Simulation summary

I41/amd TiO2(101) on F-43m GaN(110); r2SCAN+rVV10; work of separation: 0.83 J/m^2; closest atomic contact across the interface: 1.92 angstrom; potential step due to the interface dipole: 0.11 eV